Within r²SCAN, TiNi4Ge (C2/m) is found to have a Ti 3d electron count per atom (filled states) of 3.0, an occupied Ti 3d band center relative to the Fermi level of -2.56 eV, a Ni 3d electron count per atom (filled states) of 8.9, an occupied Ni 3d band center relative to the Fermi level of -2.06 eV, a Ge 4s electron count per atom (filled states) of 1.4 and an occupied Ge 4s band center relative to the Fermi level of -10.08 eV. Within r²SCAN, Sc4Ga5Al (P4/m) is found to have a Sc 3d electron count per atom (filled states) of 1.8, an occupied Sc 3d band center relative to the Fermi level of -1.63 eV, a Ga 4s electron count per atom (filled states) of 1.1, an occupied Ga 4s band center relative to the Fermi level of -6.83 eV, a Ga 4p electron count per atom (filled states) of 2.5 and an occupied Ga 4p band center relative to the Fermi level of -2.86 eV. Within r2SCAN+rVV10, K6TeCl4 (Cmcm) is found to have a Cl 3p electron count per atom (filled states) of 5.8 and a centre of gravity of the occupied Cl 3p states with respect to the top of the valence band of -3.81 eV. Within r²SCAN, RuIr2Ga3 (Cmmm) is found to have a Ga 4p electron count per atom (filled states) of 2.1 and an occupied Ga 4p band center relative to the Fermi level of -4.88 eV. Within r²SCAN, Au2InGa2 (P21/m) is found to have an Au 5d electron count per atom (filled states) of 9.6, an occupied Au 5d band center relative to the Fermi level of -5.23 eV, an In 5s electron count per atom (filled states) of 1.2, an occupied In 5s band center relative to the Fermi level of -5.67 eV, an In 5p electron count per atom (filled states) of 2.0 and an occupied In 5p band center relative to the Fermi level of -3.96 eV. Within r²SCAN, CuCo3Pd2Se8 (R3m) is found to have a Cu 3d electron count per atom (filled states) of 9.7, an occupied Cu 3d band center relative to the Fermi level of -2.66 eV, a Co 3d electron count per atom (filled states) of 7.7, an occupied Co 3d band center relative to the Fermi level of -1.80 eV, a Pd 4d electron count per atom (filled states) of 8.9 and an occupied Pd 4d band center relative to the Fermi level of -3.33 eV. CaAgZn2 (Cmcm) was studied in r²SCAN, where its Ag 4d electron count per atom (filled states) equals 9.9, its occupied Ag 4d band center relative to the Fermi level equals -5.24 eV, its Zn 3d electron count per atom (filled states) equals 10 and its occupied Zn 3d band center relative to the Fermi level equals -7.47 eV. Within r²SCAN, La8Co3Ir (Cm) is found to have an Ir 5d electron count per atom (filled states) of 7.9 and an occupied Ir 5d band center relative to the Fermi level of -3.03 eV. C14H8Cl4N2OS (P-1) was studied in r2SCAN+rVV10, where its N 2p electron count per atom (filled states) equals 3.5, its centre of gravity of the occupied N 2p states with respect to the top of the valence band equals -4.07 eV, its S 3p electron count per atom (filled states) equals 2.9, its centre of gravity of the occupied S 3p states with respect to the top of the valence band equals -5.79 eV, its Cl 3p electron count per atom (filled states) equals 5.1 and its centre of gravity of the occupied Cl 3p states with respect to the top of the valence band equals -3.30 eV. Within r2SCAN+U, CuV2Te2O10 (P-1) is found to have a Cu 3d electron count per atom (filled states) of 9.1, a centre of gravity of the occupied Cu 3d states with respect to the top of the valence band of -3.46 eV, a V 3d electron count per atom (filled states) of 2.9, a centre of gravity of the occupied V 3d states with respect to the top of the valence band of -3.71 eV, a Te 5s electron count per atom (filled states) of 1.4 and a centre of gravity of the occupied Te 5s states with respect to the top of the valence band of -8.13 eV. WMoMn2P4 (P-6m2) was studied in r²SCAN, where its P 3p electron count per atom (filled states) equals 3.6 and its occupied P 3p band center relative to the Fermi level equals -4.69 eV. ZnMn3N2 (P63/mmc) was studied in r²SCAN, where its Zn 3d electron count per atom (filled states) equals 10, its occupied Zn 3d band center relative to the Fermi level equals -7.49 eV, its Mn 3d electron count per atom (filled states) equals 5.4, its occupied Mn 3d band center relative to the Fermi level equals -3.48 eV, its N 2p electron count per atom (filled states) equals 4.4 and its occupied N 2p band center relative to the Fermi level equals -5.50 eV.